First-principles data

When HfSe2BrCl (P1) is calculated with DFT (LDA), the orientationally averaged effective hole mass (harmonic average) is 1.202 m_e and the excess enthalpy over a mechanical mixture of P-1 HfSe2Cl2 and P-1 HfSe2Br2 is 4.387 meV atom⁻¹. When Pb2TeBr2 (R-3m) is calculated with DD-RSH-CAM, the calculated lowest direct bandgap is 2.497 eV. We ran rev-vdW-DF2 on SrMg3Cu2 (P6/mmm) and found that its electronic density of states near the Fermi level (within about 0.2 eV) is 0.567 states/eV per atom. We ran DFT-PBEsol on Y2Ag3AuIn2 (P-4m2) and found that its V/N is 20.3 Å3/atom. We ran r2SCAN+D4 on gray Se (biaxial ε_∥ = -0.75%, (10-10) plane) and found that its calculated E_g is 1.22 eV. When unstrained Se (grey (trigonal), P3121) is measured, the band gap is 1.8 eV. When SnPtS2Te2 (P2/m) (-2.4% strain applied along the [100] axis) is calculated with r2SCAN+rVV10+SOC, the V/N is 25.5 Å3/atom. When LuY2Cu (P4/mmm) is calculated with DFT-PBEsol, the lowest optical-branch frequency at the BZ center (negative for an imaginary mode) is 84.53 cm⁻¹, the phonon resistivity ρ_ph perpendicular to c at room temperature is 42.75 uOhm cm, the phonon-limited resistivity along the c axis at room temperature is 117.2 uOhm cm, the electron-phonon coupling parameter is 0.592 and the electron mean free path λ (300 K) is 2.517 nm. We ran DD-RSH-CAM on Ga2AlSb2As (Imm2) and found that its calculated E_g is 1.20 eV. We ran DFT-r2SCAN on CSi3 (P3m1) and found that its electronic density of states near the Fermi level (within about 0.4 eV) is 0.148 states/eV per atom. We ran PET-OMat-S (machine-learned potential) on CoAl (P213) and found that its V/N is 12.1 Å3/atom. When YScO3 (Imma) is calculated with SCAN+rVV10, the formation energy per atom is -3.92 eV per atom. We ran DFT-PBEsol on LuTiSn (P4/nmm) and found that its bulk modulus is 87 GPa.